CaZrIr2Al in I-4m2, (100) surface, 4.2-Å-thick slab | r²SCAN | γ_surf 1.40 J m-2
TaPt2Pd in Pmmn | r²SCAN | unit-cell parameter a 4.571 Å | b 5.552 Å | cell length c 4.864 Å | mass density 18.23 g/cm³ | mean NN distance 2.764 Å | shortest interatomic contact 2.761 Å